Calculated properties

Formula & Space group & Case & Theory & ΔE_H* (anion site) [eV] \\
\hline
Nd$_8$SiO$_4$(AsO$_4$)$_7$ & I222, orthorhombic & (1 2 0) slab, on: anion & DFT (r2SCAN) & -3.02 \\